Calculated properties

Q: What does DFT-PBE give for cubic ordered Cd$_{0.25}$Hg$_{0.75}$Te (space group P-43m)?
A: The formation energy referenced to the F-43m phases of CdTe and HgTe is 3.195 meV/atom.

Task: estimate the Stillinger-Weber (force field) result for tetragonal ordered Cd$_{0.5}$Hg$_{0.5}$Te (space group P-4m2).
Answer: formation energy referenced to the F-43m phases of CdTe and HgTe 0.02 meV/atom